bare Mo(110), surface Mo atom (bonded to 10 Mo, and to N and Sn of the adsorbate; 0.2 Å above the adsorbate-free surface's top heavy atom; one of 2 alike) beside intact adsorbed Sn(NMe2)4, coverage 0.89 per nm²
functional: PBEsol ΔSCF on r²SCAN+rVV10 geometries
remark: its lab check passed, but had no case like this; at best metastable, as a reacted form is lower
Mo 3d5/2 binding energy (referenced to the Fermi level, calibrated to one measured line): 227.84 eV
Mo 3d5/2 BE shift from the substrate signal: -0.05 eV